Computed values

Task: estimate the rev-vdW-DF2 result for CoCp(CO)2 adsorbed on Si-terminated CoSi2(111) precovered with 2.0 (Cp) per nm² (simulation cell of 1.49 nm² in the surface plane) (remark: the search may have missed a lower arrangement of the layer).
Answer: Bader charge on the adsorbate (net) -0.40 e, adsorbate-induced work function change -0.21 eV and ω_max of the adsorbate (harmonic) 3160 1/cm

Task: estimate the r2SCAN on HSE06 geometries result for a P atom occupying a Ge lattice site paired with a P atom occupying a Si lattice site in zinc-blende Si0.5Ge0.5 (an ordered alloy, charge +1, spin 1/2, about C3v symmetry, nucleus: Ge with 4 Si at 2.40 Å, 6.19 Å from the atom with the most spin, mean of 3 alike) (remark: rough, as it's sensitive to the k-mesh; the isotropic part lacks core polarization).
Answer: isotropic hyperfine coupling A_iso of the ⁷³Ge nucleus -9.78 MHz and uniaxial part (A∥ − A_iso)/2 of the Ge-73 hyperfine tensor -0.69 MHz

Task: estimate the rev-vdW-DF2 result for Ni in place of one Si atom 5.1 Å below the Si/Ti-terminated Ti5Si3(0001) surface (remark: this method missed its lab check on pure metals).
Answer: energy of substituting an atom from ferromagnetic solid nickel for silicon, with the removed atom going to solid silicon 1.59 eV

Q: What does LAK on r2SCAN geometries give for orthorhombic MgZnO2 (Pmc2₁) doped with Nb at 3.12% of the Zn sites, i.e. 6.6×10²⁰ Nb per cm³ (ordered alloy supercell, periodic charge-neutral doping, pristine r2SCAN lattice constants, SOC not included) (remark: the same calculation in HSE06 missed its lab check)?
A: The absorption-edge blueshift of the pristine host in the rigid-band approximation (RBA) at equivalent electron doping is 0.746 eV, the rigid-band electron optical effective mass of the undoped host at equal carrier density is 0.441 m_e and the unscreened plasmon energy of the undoped host at matched electron density in the rigid-band approximation (RBA) is 1.44 eV.

Q: What does HSE06 (relaxed in HSE06) give for O vacancy in amorphous In–Sb–O with a cation ratio In:Sb of 5:1 (mean over sites, Fermi level at the conduction band minimum, against ½O2) (remark: a learned potential made the glass; not checked against measurements; some of its traps are shallow in r2SCAN, and may ionise in a larger cell; at some sites another trap is over 1 eV lower)?
A: The defect formation energy E^f[X^q] for q = 0 is 3.04 eV.

Q: What does r2SCAN+rVV10 + SOC give for free-standing GaSe monolayer with Sb at the Se site (remark: such values missed their lab check)?
A: The E(1+/0) - E_VBM is -0.02 eV, the E_CBM - E(1+/0) is 2.59 eV, the (+1/0) charge transition level relative to the vacuum level is -6.08 eV, the E(0/1−) - E_VBM is 0.88 eV, the E_CBM - E(0/1−) is 1.69 eV and the (0/-1) charge transition level relative to the vacuum level is -5.18 eV.

Task: estimate the optB88-vdW on rev-vdW-DF2 geometries result for an ordered monolayer of the phosphonic acid C10H6F17O3P (R-PO(OH)2 → RPO3H* + ½ H2, R = 1H,1H,2H,2H-perfluorodecyl) on pristine Ir(111) (coverage 3.14 molecules nm⁻², 2 per surface cell) (remark: not checked against measurements; a thicker slab probably binds a little more strongly).
Answer: SAM formation energy per molecule vs the unfunctionalized surface and gas-phase precursor (negative if exothermic) -2.48 eV

Task: estimate the r2SCAN meta-GGA result for an Os atom occupying an Al lattice site in wurtzite AlN (space group P63mc) (net magnetization 0 μB (q = +1), 1 μB (q = 0)) (remark: such energies were too low in their lab check).
Answer: vertical photoluminescence energy for electron capture at charge +1 1.49 eV, E_abs for electron photoemission to the conduction band from q = 0 (vertical) 2.97 eV, E_em for hole capture at q = 0 (vertical, if radiative) 1.94 eV and vertical photoionisation energy for hole release from charge state +1 3.42 eV

Q: What does r2SCAN+rVV10 give for erbium-doped HfO2 in the polar Pca2_1 phase, Er on 6.25% of cation sites with compensating V_O on 1.56% of O sites (Hf30Er2O63 SQS supercell, one configuration, matched to the polar phase's (111) plane at -2% biaxial strain, own lowest-energy orientation) (remark: not checked against measurements; 4f levels left out)?
A: The calculated band gap (counting any defect levels) is 3.75 eV.

Q: What does r2SCAN meta-GGA give for an In atom (bonded to 6 O; 3.90 Å from the defect) at an O vacancy holding one H (charge -1; as H on metal; the missing O was bonded to 1 Ga and 2 Zn; nearest metals Zn at 1.6 Å, Ga at 1.7 Å, Zn at 2.1 Å, Zn at 3.2 Å and Ga at 3.3 Å) in non-crystalline In–Ga–Zn oxide with [In]:[Ga]:[Zn] = 1:1:2 (remark: not checked against measurements; a learned potential made the glass; it may ionize in a larger cell; metals trap two of the electrons, and in HSE06 such forms are almost never as stable as charge +1; without the cell's charged background, about 0.2 eV higher per unit of positive charge; with the core hole its sign may differ)?
A: The In 1s BE shift (initial state only) vs. mean In BE of the defect-free film is -0.17 eV and the initial-state indium 1s core-electron binding energy minus that of the same atom without the defect is 0.02 eV.

Task: estimate the harmonic transition-state theory on RPBE//rev-vdW-DF2 result for the reaction Ru(CH2CHCHCH2)(PhEt)* → Ru(PhEt)* + CH2CHCHCH2* on Ru(0001) precovered with 5.0 O per nm² (1.59 nm² cell, PhEt: ethylbenzene) (remark: the barrier may be far too high, as the path may not begin at the reactant's lowest pose; DFT didn't follow the whole path; may be too fast, as any rise to the separated fragments isn't counted).
Answer: base-10 logarithm of the reaction probability per incident gas molecule at 300 °C, if not blocked by the layer -17.6

Task: estimate the rev-vdW-DF2 result for H absorbed interstitially below the ferromagnetic Ni(111) surface (least tightly bound of 7 adsorbed H per cell (14.7 per nm²), incorporated at its most favorable site up to 2.15 Å into the slab, with the others kept on the surface) (remark: this method missed its lab check on pure metals).
Answer: relative energy vs. surface H 0.52 eV

Task: estimate the r2SCAN+rVV10//rev-vdW-DF2 result for the bond-breaking step CHOH* → CH* + OH* on the Al/Cu-terminated (101) slab of θ-CuAl2 (remark: not checked against measurements).
Answer: energy of reaction with all species adsorbed separately -1.53 eV

Task: estimate the HSE06 hybrid DFT result for a substitutional Ni dopant in C (space group Fd-3m) (charge -1, spin 3/2, about Td symmetry, nucleus: C with 4 C at 1.52 to 1.54 Å, 5.05 Å from the atom with the most spin, mean of 12 alike).
Answer: smallest-magnitude principal value of the ¹³C hyperfine tensor 0.79 MHz, middle principal component of the carbon-13 HFC tensor (ordered by magnitude) 0.89 MHz, largest-magnitude principal value of the ¹³C hyperfine tensor 1.71 MHz and part of the ¹³C hyperfine constant a_iso due to core-electron spin polarization -0.17 MHz

Task: estimate the HSE06-D3(BJ)//r2SCAN+rVV10 result for the reaction Sc* + 3 F* + DME(g) → Sc vacancy + ScF3(DME)(g) (DME = 1,2-dimethoxyethane) at a top Sc atom (originally bonded to 5 F) on ScF3(100) (5-fold-coordinated site) (lateral cell area of 1.62 nm²) (remark: not checked against measurements; includes a rearrangement of the surface; the vacancy's form may be peculiar to r2SCAN+rVV10).
Answer: ΔE_rxn per atom removed (overall reaction) 4.00 eV

Task: estimate the r2SCAN+rVV10 result for a single Au adatom on Ta(110) under 3% of biaxial tension (remark: the program warned about an electronic state).
Answer: closest Ta separation at the energetically most favourable adsorption site 2.68 Å, vertical distance above the outermost atom of the clean surface, at the minimum-energy site 1.97 Å, Bader charge at the lowest-energy site -0.77 e and abs(m_s) of the adatom from Hirshfeld partitioning, lowest-energy adsorption site 0.00 μ_B